Computed values

| crystal | space group | system | theory | remark | result |
|---|---|---|---|---|---|
| BCl3 on β-Si3N4(0001) with 6.0 Si-H and 6.0 NH per nm² | - | coverage 0.67 × 10¹⁴ cm⁻², molecular state | HSE06-D3//r2SCAN+rVV10 | not checked against measurements | adsorption energy (negative if bound) -0.68 eV |
| amorphous In-Zn oxide (In:Zn = 1:2) | - | O atom (bonded to 4 Zn; 3.16 Å from the defect) at interstitial H (charge -1; as a hydroxyl; nearest metals In at 2.4 Å, Zn at 2.5 Å, Zn at 2.5 Å, In at 2.6 Å and Zn at 3.4 Å) | LAK on r2SCAN geometries | such values missed their lab check; a learned potential made the glass; it may ionize in a larger cell; metals trap two of the electrons, and in HSE06 such forms are almost never as stable as charge +1 | ¹⁷O quadrupolar coupling constant C_Q -1.52 MHz |
| In2O3 (cubic, Ia-3) with a substitutional I content of 9.5×10²⁰/cm³ (2.08% of O lattice sites) | - | periodic charge-neutral doping, pristine r2SCAN lattice constants, SOC not included | r2SCAN | not checked against measurements | ratio of free-electron concentration to dopant concentration 1 |
| Mg3CdTe4 | P-43m | interstitial O, an ordered alloy | r2SCAN+rVV10 | the spin is unsure; a lower state may be missing | number of unpaired spins in charge state +1 1; number of unpaired spins in charge state 0 0.0; number of unpaired spins in charge state -2 0.0; m_loc(O), q = +1, PAW-sphere projection 0.06 μ_B |
| reaction Ti(CH3)2Cp2* → Ti(CH2)(CH3)Cp2* + H* on Si-terminated C54-TiSi2(111) precovered with 2.8 (Cp) per nm² | - | slab area 1.82 × 10⁻¹⁴ cm² per cell | RPBE//rev-vdW-DF2 | the layer rearranges into a higher form than its reference, and a lower one may exist; the reactant is unbound in this method, so this means little | forward barrier Ea,fwd, referenced to the adsorbed reactant 1.65 eV |
| hexagonal BN | - | nearest-neighbor B(N)–Mg(B) pair, at the measured lattice, charge +3, atom: N with 4 B at 1.55 to 1.57 Å, 1.6 Å from the defect | r2SCAN | - | ground-state Bader charge of N -2.25 e; defect-induced change in the Bader charge on nitrogen -0.03 e |
| 4H-SiC | - | Pd(Si) defect, 4H polytype, charge -1, spin 3/2, on the hexagonal site of Si, about C3v symmetry, nucleus: C with 4 Si at 1.87 to 1.89 Å, 4.77 Å from the atom with the most spin, mean of 6 alike | HSE06 | - | principal ¹³C hyperfine coupling constant of smallest magnitude 3.87 MHz; middle principal component of the carbon-13 HFC tensor (ordered by magnitude) 3.93 MHz; ¹³C hyperfine principal value Azz (largest in magnitude) 7.27 MHz; core contribution to A_iso(¹³C) -1.04 MHz |
| reaction Ni(tmeda)Cl* + AlH(CH3)2Cl* → NiH(tmeda)Cl* + Al(CH3)2Cl* on Al-terminated Ni2Al3(10-11) | - | tmeda: tetramethylethylenediamine | harmonic transition-state theory on r2SCAN+rVV10//rev-vdW-DF2 | the same calculation in rev-vdW-DF2 missed its lab check on barriers; the barrier may be far too high, as the path may not begin at the reactant's lowest pose | log10 of the site-normalized forward rate constant in s⁻¹ at unit coverages, 200 °C 1.3; log10 of the site-normalized forward rate constant in s⁻¹ at unit coverages, 300 °C 3.0; log10 of the site-normalized forward rate constant in s⁻¹ at unit coverages, 400 °C 4.1; lg(k_rev/s⁻¹) at 300 °C, site-normalised, unit coverages 3.4 |